At the harmonic transition-state theory on RPBE//rev-vdW-DF2 level, the elementary step cyclo[CCHCH2CHCCHCH2CH]* + O* -> cyclo[CCCH2CHCCHCH2CH]* + OH* on the Pt(111) surface shows a lg(kf/s⁻¹) at 200 °C, site-normalised, unit coverages of -1.1, a lg(kf/s⁻¹) at 300 °C, site-normalised, unit coverages of 1.5, a lg(kf/s⁻¹) at 400 °C, site-normalised, unit coverages of 3.3 and a log10 of the reverse rate constant in s⁻¹ at 300 °C, per site at unit coverages of 2.9. At the harmonic transition-state theory on optB88-vdW//rev-vdW-DF2 level, the elementary step CHCCHCHO* + O* → CHCCHCO* + OH* on Rh(100) (remark: the same calculation in rev-vdW-DF2 missed its lab check on barriers) shows a lg(kf/s⁻¹) at 200 °C, site-normalised, unit coverages of -1.0, a lg(kf/s⁻¹) at 300 °C, site-normalised, unit coverages of 1.4, a lg(kf/s⁻¹) at 400 °C, site-normalised, unit coverages of 3.2 and a log10 of the reverse rate constant in s⁻¹ at 300 °C, per site at unit coverages of 0.6. At the harmonic transition-state theory on r2SCAN+rVV10//rev-vdW-DF2 level, the reaction CH3NC(CH3)NCH2* → CH3NC(CH3)NCH* + H* on Co/Si-terminated CoSi2(110) (remark: the same calculation in rev-vdW-DF2 missed its lab check on barriers) shows a log10(kf/s⁻¹) at 200 °C of 5.4, a log10(kf/s⁻¹) at 300 °C of 6.8, a log10(kf/s⁻¹) at 400 °C of 7.7, a log10 of the reverse rate constant in s⁻¹ at 300 °C, per site at unit coverages of 10.2 and a log10 of the fraction of gas-phase collisions with the surface that lead to reaction at 300 °C of 0.0. At the harmonic transition-state theory on RPBE//rev-vdW-DF2 level, the elementary step CCCH2CH2C(O)O* + * → CCCH2CH2CO* + O* on Ir(100) shows a log10(kf/s⁻¹) at 200 °C of 7.2, a log10(kf/s⁻¹) at 300 °C of 8.1, a log10(kf/s⁻¹) at 400 °C of 8.7 and a log10 of the reverse rate constant in s⁻¹ at 300 °C, per site at unit coverages of 8.2. According to harmonic transition-state theory on r2SCAN+rVV10//rev-vdW-DF2, the reaction HCOOH* → HCOO* + H* on Mo(110) precovered with 5.3 I per nm² (1.12 nm² cell) (remark: the same calculation in rev-vdW-DF2 missed its lab check on clean surfaces' barriers; the layer rearranges into a higher form than its reference, and a lower one may exist) has a log10(kf/s⁻¹) at 200 °C of 11.3, a log10(kf/s⁻¹) at 300 °C of 11.8, a log10(kf/s⁻¹) at 400 °C of 12.2 and a log10 of the reverse rate constant in s⁻¹ at 300 °C, per site at unit coverages of 0.8. At the harmonic transition-state theory on r2SCAN+rVV10//rev-vdW-DF2 level, the reaction Ru(C6H6)(chd)* → Ru(cyclo[CH2CHCHCHCHCH])(C6H6)* + H* on Al-terminated RuAl(100) precovered with 4.3 C2H5 per nm² (1.61 nm² cell, chd: 1,3-cyclohexadiene) (remark: the same calculation in rev-vdW-DF2 missed its lab check on clean surfaces' barriers; may be too fast, as any rise to the separated fragments isn't counted) shows a log10(kf/s⁻¹) at 200 °C of 2.0, a log10(kf/s⁻¹) at 300 °C of 3.9, a log10(kf/s⁻¹) at 400 °C of 5.1 and a log10 of the reactive uptake coefficient at 300 °C, excluding site blocking by the layer of -8.4. At the harmonic transition-state theory on optB88-vdW//rev-vdW-DF2 level, the reaction SiH3N(CH3)2* → SiH2N(CH3)2* + H* on Si-terminated Mo3Si(110) precovered with 16.3 O per nm² (1.35 nm² cell) (remark: the same calculation in rev-vdW-DF2 missed its lab check on clean surfaces' barriers; the surface itself rearranges; the layer rearranges into a lower form than its reference; it may split as it lands; counts from the reactant's rearranged layer; the top may be too high, as its layer is in a higher form than the reactant's; the search may have missed a lower arrangement of the layer; may include a further rebuilding of the surface; may be too fast, as any rise to the separated fragments isn't counted) shows a log10(kf/s⁻¹) at 200 °C of 1.3, a log10(kf/s⁻¹) at 300 °C of 3.3 and a log10(kf/s⁻¹) at 400 °C of 4.8. At the harmonic transition-state theory on r2SCAN+rVV10//rev-vdW-DF2 level, the reaction Hf(CH3O)(MeCp)2(CH3)* → Hf(CH3O)(MeCp)(CH3)* + (MeCp)* on Hf/N-terminated HfN(100) (remark: the same calculation in rev-vdW-DF2 missed its lab check on barriers; only an estimate, as no saddle converged) shows a log10(kf/s⁻¹) at 200 °C of 9.9, a log10(kf/s⁻¹) at 300 °C of 10.5, a log10(kf/s⁻¹) at 400 °C of 10.9, a log10 of the reverse rate constant in s⁻¹ at 300 °C, per site at unit coverages of 0.5 and a log10 of the fraction of gas-phase collisions with the surface that lead to reaction at 300 °C of 0.0.